Simulation summary

Compound; System; Functional; Remark; Result
silicon dangling bond backed by one germanium, one oxygen and one silicon atom near the interface of HfO₂/SiO₂ on Si₀.₅Ge₀.₅(001) strained to the silicon lattice; 0.7 Å into the Si0.5Ge0.5 from interface 1, the upper (001) face of Si0.5Ge0.5 against SiO2, total charge 0, reaction: Si-H → bare Si + H in a nearby bond; r2SCAN + transition-state theory with a kT/h prefactor; "one path at one site in one model; the same calculation in HSE06 missed its lab check"; "log10 of the forward rate constant (s⁻¹) from the ZPE-corrected barrier at 125 °C -25.1; log10 of the forward rate constant (s⁻¹) from the ZPE-corrected barrier at 400 °C -9.3; log10(k_reverse [s⁻¹]) at 125 °C, incl. ZPE 3.0; log10(k_reverse [s⁻¹]) at 400 °C, incl. ZPE 7.3"
a Si dangling bond (backed by two Si and one O) near the interface of Al2O3 on Si(001); 0.6 Å into the Si from interface 1, the upper (001) face of Si against Al2O3, total charge 0, reaction: among the atoms of Si-H + HCl, a step that breaks Si-H and O-H and forms Si-Cl, Al-O and H-H; r2SCAN+rVV10 + transition-state theory with a kT/h prefactor; "one path at one site in one model; a more direct path may be much lower; not checked against measurements"; "log10 of the forward rate constant (s⁻¹) from the ZPE-corrected barrier at 125 °C 0.5; log10 of the forward rate constant (s⁻¹) from the ZPE-corrected barrier at 400 °C 5.8"
V_O near the SiO₂/Si(001) interface, model 2; 1.4 Å into the Si from interface 1, total charge 0, reaction: Si-Si + H2S → Si-SH + H-Si; RPBE + transition-state theory with a kT/h prefactor; "one path at one site in one model; may include a change elsewhere in the stack; not checked against measurements"; "log10 of the forward rate constant (s⁻¹) from the ZPE-corrected barrier at 125 °C 1.2; log10 of the forward rate constant (s⁻¹) from the ZPE-corrected barrier at 400 °C 6.2; log10(k_reverse [s⁻¹]) at 125 °C, incl. ZPE -5.5; log10(k_reverse [s⁻¹]) at 400 °C, incl. ZPE 2.2"
a regular Si-O bond near the interface of SiO2 on Si0.5Ge0.5(001) strained to Si; 0.8 Å into the amorphous SiO2 from interface 1, total charge 0, reaction: among the atoms of Si-O + H2O, a step that breaks O-H and forms Si-O, Si-O and O-H; r2SCAN+rVV10 + transition-state theory with a kT/h prefactor; "one path at one site in one model; a more direct path may be much lower; not checked against measurements"; "log10 of the forward rate constant (s⁻¹) from the ZPE-corrected barrier at 125 °C -13.6; log10 of the forward rate constant (s⁻¹) from the ZPE-corrected barrier at 400 °C -2.5; log10(k_reverse [s⁻¹]) at 125 °C, incl. ZPE 3.1; log10(k_reverse [s⁻¹]) at 400 °C, incl. ZPE 7.4"
a regular Al-O bond near the interface of Al2O3 on GaN(0001); 1.1 Å into the amorphous Al2O3 from interface 2, the N face, (000-1), of GaN against Al2O3, total charge 0, reaction: Al-O + H2 → Al-H + H-O; RPBE + transition-state theory with a kT/h prefactor; "one path at one site in one model; not checked against measurements"; "log10 of the forward rate constant (s⁻¹) from the ZPE-corrected barrier at 125 °C -10.7; log10 of the forward rate constant (s⁻¹) from the ZPE-corrected barrier at 400 °C -0.8; log10(k_reverse [s⁻¹]) at 125 °C, incl. ZPE 9.8; log10(k_reverse [s⁻¹]) at 400 °C, incl. ZPE 11.3"
Ge dangling bond (back-bonds to two Ge and one Si) near the interface of SiO₂ on strain-relaxed Si₀.₂₅Ge₀.₇₅(001); 0.5 Å into the Si0.25Ge0.75 from interface 2, total charge 0, reaction: Ge• + HF → Ge-F + H; RPBE + transition-state theory with a kT/h prefactor; "one path at one site in one model; a route with other bond changes is lower; not checked against measurements"; "log10 of the forward rate constant (s⁻¹) from the ZPE-corrected barrier at 125 °C -8.0; log10 of the forward rate constant (s⁻¹) from the ZPE-corrected barrier at 400 °C 0.8; log10(k_reverse [s⁻¹]) at 125 °C, incl. ZPE 9.4; log10(k_reverse [s⁻¹]) at 400 °C, incl. ZPE 11.1"
a regular Si-O bond near the interface of SiO2 on the polar faces of 4H-SiC (model 3); 0.2 Å into the amorphous SiO2 from interface 1, the Si face, (0001), of 4H-SiC against SiO2, total charge 0, reaction: Si-O + H2O → Si-OH + H-O; HSE06 + transition-state theory with a kT/h prefactor; "one path at one site in one model; a route with other bond changes is lower; an end point may not be fully relaxed; HSE06 and r2SCAN have different tops; r2SCAN's zero-point terms may not suit the hybrids; not checked against measurements"; "log10 of the forward rate constant (s⁻¹) from the ZPE-corrected barrier at 125 °C -4.6; log10 of the forward rate constant (s⁻¹) from the ZPE-corrected barrier at 400 °C 2.8; log10(k_reverse [s⁻¹]) at 125 °C, incl. ZPE -7.8; log10(k_reverse [s⁻¹]) at 400 °C, incl. ZPE 0.9"
a regular Ga-O bond near the interface of Al2O3 on Al0.25Ga0.75N(0001); 0.1 Å into the amorphous Al2O3 from interface 1, the Ga face, (0001), of Al0.25Ga0.75N against Al2O3, total charge 0, reaction: Ga-O + H2 → Ga-H + H-O; r2SCAN+rVV10 + transition-state theory with a kT/h prefactor; "one path at one site in one model; not checked against measurements"; "log10 of the forward rate constant (s⁻¹) from the ZPE-corrected barrier at 125 °C -0.1; log10 of the forward rate constant (s⁻¹) from the ZPE-corrected barrier at 400 °C 5.5; log10(k_reverse [s⁻¹]) at 125 °C, incl. ZPE 7.1; log10(k_reverse [s⁻¹]) at 400 °C, incl. ZPE 9.7"
O vacancy defect near the interface of an amorphous SiO₂ film with a β-Ga₂O₃(2̄01) substrate; 1.7 Å into the β-Ga2O3 from interface 1, total charge +1, reaction: H in the O vacancy → the vacancy + H on a nearby anion; r2SCAN + transition-state theory with a kT/h prefactor; "one path at one site in one model; not checked against measurements"; "log10 of the forward rate constant (s⁻¹) from the ZPE-corrected barrier at 125 °C -6.0; log10 of the forward rate constant (s⁻¹) from the ZPE-corrected barrier at 400 °C 2.0; log10(k_reverse [s⁻¹]) at 125 °C, incl. ZPE -4.6; log10(k_reverse [s⁻¹]) at 400 °C, incl. ZPE 2.8"
regular Si-N bond near the interface of Si₃N₄ on the polar faces of Al₀.₂₅Ga₀.₇₅N; 1.1 Å into the amorphous Si3N4 from interface 2, the N face, (000-1), of Al0.25Ga0.75N against Si3N4, total charge 0, reaction: Si-N + HF → Si-F + H-N; RPBE + transition-state theory with a kT/h prefactor; "one path at one site in one model; the bonds that change differ from those named; may include a change elsewhere in the stack; not checked against measurements"; "log10 of the forward rate constant (s⁻¹) from the ZPE-corrected barrier at 125 °C -28.8; log10 of the forward rate constant (s⁻¹) from the ZPE-corrected barrier at 400 °C -11.5; log10(k_reverse [s⁻¹]) at 125 °C, incl. ZPE -23.7; log10(k_reverse [s⁻¹]) at 400 °C, incl. ZPE -8.5"
O vacancy near the amorphous Al₂O₃/amorphous SiO₂ interface; 0.9 Å into the amorphous SiO2 from interface 1, total charge 0, reaction: Si-Si + H2O → Si-OH + H-Si; HISS + transition-state theory with a kT/h prefactor; "one path at one site in one model; an end point may not be fully relaxed; more than one step, with one saddle converged; not checked against measurements"; "log10 of the forward rate constant (s⁻¹) from the ZPE-corrected barrier at 125 °C -12.3; log10 of the forward rate constant (s⁻¹) from the ZPE-corrected barrier at 400 °C -1.8"
Si dangling bond (Si_2O≡Si•) near the interface of the HfO₂/SiO₂ stack with Si(001) (model 2); 0.5 Å into the Si from interface 1, the upper (001) face of Si against SiO2, total charge 0, reaction: Si• + HF → Si-F + H; r2SCAN + transition-state theory with a kT/h prefactor; "one path at one site in one model; the released atom ends up bonded, not free; the reactants have a lower arrangement; not checked against measurements"; "log10 of the forward rate constant (s⁻¹) from the ZPE-corrected barrier at 125 °C 2.9; log10 of the forward rate constant (s⁻¹) from the ZPE-corrected barrier at 400 °C 7.2"
germanium dangling bond back-bonded to three oxygen atoms near the interface of GeO₂ with Ge(001); 3.7 Å into the amorphous GeO2 from interface 2, total charge 0, reaction: Ge• + HF → Ge-F + H; r2SCAN+rVV10 + transition-state theory with a kT/h prefactor; "one path at one site in one model; not checked against measurements"; "log10 of the forward rate constant (s⁻¹) from the ZPE-corrected barrier at 125 °C -5.6; log10 of the forward rate constant (s⁻¹) from the ZPE-corrected barrier at 400 °C 2.2; log10(k_reverse [s⁻¹]) at 125 °C, incl. ZPE 7.8; log10(k_reverse [s⁻¹]) at 400 °C, incl. ZPE 10.1"
host N atom near the interface of Si₃N₄ on Si(001); 2.3 Å into the amorphous Si3N4 from interface 2, total charge +1, reaction: H in a bond of the channel → H on the interface's N; HISS + transition-state theory with a kT/h prefactor; "one path at one site in one model; not checked against measurements"; "log10 of the forward rate constant (s⁻¹) from the ZPE-corrected barrier at 125 °C -18.1; log10 of the forward rate constant (s⁻¹) from the ZPE-corrected barrier at 400 °C -5.2; log10(k_reverse [s⁻¹]) at 125 °C, incl. ZPE -12.9; log10(k_reverse [s⁻¹]) at 400 °C, incl. ZPE -2.1"
regular Si–O bond, near-interface, SiO₂ on Si₀.₇₅Ge₀.₂₅(001), strained to Si; 0.6 Å into the Si0.75Ge0.25 from interface 1, total charge 0, reaction: Si-O + NH3 → Si-NH2 + H-O; HSE06 + transition-state theory with a kT/h prefactor; "one path at one site in one model; the bonds that change differ from those named; not checked against measurements"; "log10 of the forward rate constant (s⁻¹) from the ZPE-corrected barrier at 125 °C -7.3; log10 of the forward rate constant (s⁻¹) from the ZPE-corrected barrier at 400 °C 1.2"
an As dangling bond (backed by two Ga and one Al) near the interface of Al2O3 on As-terminated GaAs(001); 1.0 Å into the GaAs from interface 2, the lower As-terminated (001) face of GaAs against Al2O3, total charge 0, reaction: As-H + H′2 → As-H′ + HH′; r2SCAN+rVV10 + transition-state theory with a kT/h prefactor; "one path at one site in one model; not checked against measurements"; "log10 of the forward rate constant (s⁻¹) from the ZPE-corrected barrier at 125 °C -6.4; log10 of the forward rate constant (s⁻¹) from the ZPE-corrected barrier at 400 °C 1.7; log10(k_reverse [s⁻¹]) at 125 °C, incl. ZPE -8.4; log10(k_reverse [s⁻¹]) at 400 °C, incl. ZPE 0.5"
C dangling bond back-bonded to three C atoms near the SiO₂/diamond(111) interface; 0.7 Å into the diamond from interface 2, total charge 0, reaction: C• + H2 → C-H + H; HISS + transition-state theory with a kT/h prefactor; "one path at one site in one model; not checked against measurements"; "log10 of the forward rate constant (s⁻¹) from the ZPE-corrected barrier at 125 °C 6.6; log10 of the forward rate constant (s⁻¹) from the ZPE-corrected barrier at 400 °C 9.4; log10(k_reverse [s⁻¹]) at 125 °C, incl. ZPE 5.7; log10(k_reverse [s⁻¹]) at 400 °C, incl. ZPE 8.9"
O vacancy near the interface of SiO₂ on the polar faces of GaN; 1.1 Å into the amorphous SiO2 from interface 2, the N face, (000-1), of GaN against SiO2, total charge 0, reaction: Si-Si + HF → Si-F + H-Si; r2SCAN + transition-state theory with a kT/h prefactor; "one path at one site in one model; more than one step, with one saddle converged; not checked against measurements"; "log10 of the forward rate constant (s⁻¹) from the ZPE-corrected barrier at 125 °C -9.0; log10 of the forward rate constant (s⁻¹) from the ZPE-corrected barrier at 400 °C 0.2; log10(k_reverse [s⁻¹]) at 125 °C, incl. ZPE -9.4; log10(k_reverse [s⁻¹]) at 400 °C, incl. ZPE -0.1"
a Si dangling bond (backed by three Si) near the interface of HfO2 on Si(001); 0.7 Å into the Si from interface 2, the lower (001) face of Si against HfO2, total charge -1, reaction: Si-H → H in one of that atom's back bonds; r2SCAN + transition-state theory with a kT/h prefactor; "one path at one site in one model; a carrier stays in the bands, so the reacting atoms have another charge; the same calculation in HSE06 missed its lab check"; "log10 of the forward rate constant (s⁻¹) from the ZPE-corrected barrier at 125 °C -4.6; log10 of the forward rate constant (s⁻¹) from the ZPE-corrected barrier at 400 °C 2.8; log10(k_reverse [s⁻¹]) at 125 °C, incl. ZPE 6.4; log10(k_reverse [s⁻¹]) at 400 °C, incl. ZPE 9.3"